DFT results

We ran r2SCAN on LiCu₂Ge (Fm3̄m, no. 225) and found that its shear modulus is 45 GPa and its Young's modulus is 118 GPa.
We ran r2SCAN on MgHgSeS (P3m1) and found that its shear modulus is 16 GPa and its Young's modulus is 44 GPa.
We ran r2SCAN+rVV10 on magnesium indium telluride (I4̄, no. 82) and found that its shear modulus is 14 GPa and its Young's modulus is 37 GPa.
We ran r2SCAN on Hf₄Fe₂In₅ (P2/m, no. 10) and found that its shear modulus is 60 GPa and its Young's modulus is 149 GPa.
We ran r2SCAN+U on ZnCoTe₃O₈ (C2, no. 5) and found that its shear modulus is 25 GPa and its Young's modulus is 64 GPa.
When Nb₂FeCo₃ (P6₃/mmc, no. 194) is calculated with r2SCAN, the shear modulus is 73 GPa and the Young's modulus is 193 GPa.
When B11 TiAg is calculated with r2SCAN, the shear modulus is 48 GPa and the Young's modulus is 127 GPa.
We ran r2SCAN on Fe3GaSi2 (P6/mmm) and found that its shear modulus is 97 GPa and its Young's modulus is 240 GPa.
We ran r2SCAN on KAgZrTe₃ (Cmcm, no. 63) and found that its shear modulus is 16 GPa and its Young's modulus is 40 GPa.
When P₄Se₅ (P2₁, no. 4) is calculated with r2SCAN+rVV10, the shear modulus is 8 GPa and the Young's modulus is 19 GPa.
When alpha-sodium aluminum dioxide is calculated with r2SCAN, the shear modulus is 107 GPa and the Young's modulus is 260 GPa.
We ran r2SCAN on delafossite LaCuO₂ (R3̄m, no. 166) and found that its shear modulus is 27 GPa and its Young's modulus is 75 GPa.
We ran r2SCAN+U on tricalcium magnesium disilicate (Pmc2₁, no. 26) and found that its shear modulus is 54 GPa and its Young's modulus is 137 GPa.
When LaPd₂Ga₃ (P6/mmm, no. 191) is calculated with r2SCAN, the shear modulus is 50 GPa and the Young's modulus is 131 GPa.
We ran r2SCAN on ErFe₄B (P6/mmm, no. 191) and found that its shear modulus is 92 GPa and its Young's modulus is 231 GPa.
When NiS3O9 (Cc) is calculated with r2SCAN+U, the shear modulus is 15 GPa and the Young's modulus is 39 GPa.
Experiment gives BiCuOSe (P4/nmm) a Young's modulus of 76.5 GPa (298 K). When bismuth copper selenium oxide (P4/nmm, no. 129) is calculated with r2SCAN, the shear modulus is 33 GPa and the Young's modulus is 88 GPa.
We ran r2SCAN on AuCrSe₂ (R3̄m, no. 166) and found that its shear modulus is 24 GPa and its Young's modulus is 64 GPa.
When CoFeS₄ (P2₁/c, no. 14) is calculated with r2SCAN, the shear modulus is 98 GPa and the Young's modulus is 235 GPa.
We ran r2SCAN on Ca2BiVO6 (Cmc21) and found that its shear modulus is 32 GPa and its Young's modulus is 82 GPa.
We ran r2SCAN on PrPd₂Au₄ (I4/mmm, no. 139) and found that its shear modulus is 36 GPa and its Young's modulus is 100 GPa.
We ran r2SCAN on Ti₃BiTe (P4/nmm, no. 129) and found that its shear modulus is 19 GPa and its Young's modulus is 49 GPa.
We ran r2SCAN+rVV10 on Y₃InTe₂ (Immm, no. 71) and found that its shear modulus is 34 GPa and its Young's modulus is 85 GPa.
We ran r2SCAN on Ra₈In₈O₁₉ (Cm, no. 8) and found that its shear modulus is 40 GPa and its Young's modulus is 103 GPa.